When Ga2AlP2As (I-4m2) is calculated with WC, the bulk modulus K is 77 GPa.
When Sr2Mn2SnGe (Imma) is calculated with PET-OMat-S (machine-learned potential) (remark: not the ground state), the bulk modulus K is 33 GPa.
We ran SevenNet-0 (machine-learned potential) on ScInCO (R-3m) and found that its bulk modulus K is 109 GPa.
We ran r²SCAN on Mg3Y2Hf (P4/mmm) and found that its bulk modulus K is 52 GPa.
We ran GGA-PBEsol on Ti2CO (R3m) and found that its bulk modulus K is 241 GPa.
When Ga2AlPSb2 (I-4m2, no. 119) is calculated with PET-OMat-S (machine-learned potential), the bulk modulus K is 64 GPa.
When AsSeCl (P21/m) is calculated with MACE-MPA-0+D3(BJ) (machine-learned potential), the bulk modulus K is 21 GPa.
When LaScZn2 (P4/mmm, no. 123) is calculated with GGA-PBEsol, the bulk modulus K is 65 GPa.
When ordered Cd0.8Hg0.2O (I4/m, no. 87) is calculated with GGA-PBEsol, the bulk modulus K is 143 GPa.
When Ti2TaMo2 (R-3m, no. 166) is calculated with MACE-MPA-0 (machine-learned potential), the bulk modulus K is 190 GPa.
We ran GGA-PBEsol on Ge2Zn3O5 (Cm, no. 8) and found that its bulk modulus K is 35 GPa.
When TiFe2Cr (P4/mmm, no. 123) is calculated with MACE-MPA-0 (machine-learned potential), the bulk modulus K is 144 GPa.
We ran GGA-PBEsol on CuZnIn (F-43m, no. 216) and found that its bulk modulus K is 83 GPa.
When NbV3Au4 (I4/mmm) is calculated with GGA-PBEsol (remark: doubtful), the bulk modulus K is 176 GPa.
We ran GGA-PBEsol on CdSb2 (Pna21, no. 33) and found that its bulk modulus K is 38 GPa.
When PbGeO4 (P21/c, no. 14) is calculated with WC, the bulk modulus K is 174 GPa.
We ran PET-OMat-S (machine-learned potential) on AlNbMo4 (P-3m1, no. 164) and found that its bulk modulus K is 200 GPa.
When Mg2Sc2N2SO (I4/mmm, no. 139) is calculated with GGA-PBEsol, the bulk modulus K is 152 GPa.
We ran GFN1-xTB (tight binding) on Nb7V (I4/mmm) and found that its bulk modulus K is 122 GPa.
When Sc5AlN6 (Cmmm, no. 65) is calculated with GGA-PBEsol, the bulk modulus K is 215 GPa.
When Cs2CaMg2S4 (C2/m, no. 12) is calculated with GGA-PBEsol, the bulk modulus K is 30 GPa.
We ran SevenNet-l3i5 (machine-learned potential) on TaPd5 (Cmmm, no. 65) and found that its bulk modulus K is 190 GPa.
We ran HISS on LaHfCu2 (P4/mmm, no. 123) and found that its bulk modulus K is 82 GPa.
We ran GGA-PBEsol on MgGdCu2 (Fm-3m, no. 225) and found that its bulk modulus K is 75 GPa.
We ran GGA-PBEsol on Ti4P5 (I4/m) and found that its bulk modulus K is 110 GPa.
When V3Mn6AlGa2 (Immm) is calculated with GGA-PBEsol (remark: doubtful), the bulk modulus K is 213 GPa.
We ran GGA-PBEsol on Na3CrMo2O6 (C2/m, no. 12) (remark: not the ground state) and found that its bulk modulus K is 145 GPa.
When RhClI2 (C2/m) is calculated with rVV10, the bulk modulus K is 23 GPa.
When NaBi2 (Fd-3m, no. 227) is calculated with MACE-MPA-0 (machine-learned potential), the bulk modulus K is 31 GPa.
When ordered Cs1.5Rb0.5Se (P-4m2, no. 115) is calculated with DFT-LDA, the bulk modulus K is 18 GPa.
We ran SevenNet-0 (machine-learned potential) on BeHg3Te4 (P3m1, no. 156) and found that its bulk modulus K is 39 GPa.
When Cu2ZnI4 (P-42m, no. 111) is calculated with DFT-LDA, the bulk modulus K is 34 GPa.